Calculated properties

AcCsTe₂ (#194) / GGA-PBEsol / formation enthalpy: -1.47 eV/atom
TlAu₆La₂ (#164) / r²SCAN+rVV10+SOC / formation enthalpy: -0.61 eV/atom
Ru₂MnTi (#123) / r²SCAN / formation enthalpy: -0.50 eV/atom
GaAu₃ (#62) / GGA-PBEsol / formation enthalpy: -0.12 eV/atom
GaW₂C (#194) / r²SCAN / formation enthalpy: 0.09 eV/atom
Fe₆TaTi₅ (#71) / r²SCAN (remark: doubtful: it includes the strain energy of another functional's geometry) / formation enthalpy: -0.19 eV/atom
GaCu₄Ge₃ (#146) / GGA-PBEsol / formation enthalpy: 0.06 eV/atom
PbFe₆Si (#166) / GGA-PBEsol / formation enthalpy: 0.04 eV/atom
RbScTe2 (P63/mmc) / rev-vdW-DF2 (remark: doubtful: it includes the strain energy of another functional's geometry) / formation enthalpy: -1.31 eV/atom
MgCa₃O₁₂ (#5) / SevenNet-l3i5 (machine-learned potential) / formation enthalpy: -1.29 eV/atom
CuAg₃Se₂ (#166) / HSE (remark: doubtful: it includes the strain energy of another functional's geometry) / formation enthalpy: -0.14 eV/atom
AlIn₂N₂P (#156) / GAM / formation enthalpy: 0.21 eV/atom
Dy2Si2O7 (C2/m) / GGA-PBEsol / formation enthalpy: -3.22 eV/atom
Hg₂Cd₃Se₂Te₃ (#8) / GGA-PBEsol (remark: doubtful: it relaxed to a cell whose proportions differ from the given one's by over 8%) / formation enthalpy: -0.32 eV/atom
W₂SnSe₈ (#164) / r²SCAN+D3(BJ) / formation enthalpy: 0.02 eV/atom
SbTeO (#139) / MS0 / formation enthalpy: -0.56 eV/atom